Calculated properties

TS1 structure on the aqueous-phase pathway for W–O scission of WO2(OH)-OWO2OH (a molecular model of WO3) by the HF2⁻ anion, 6 further explicit waters, etchant at 1 mol/L, a path on which the metal first binds the new group; at this point: W-F forms and H transfer by B3LYP-D4/C-PCM -> W–O distance to the leaving group 1.880 Å, magnitude of the imaginary wavenumber 52 cm⁻¹, incipient W–F bond length 3.000 Å, angle between the forming bond and the leaving-group bond 70 deg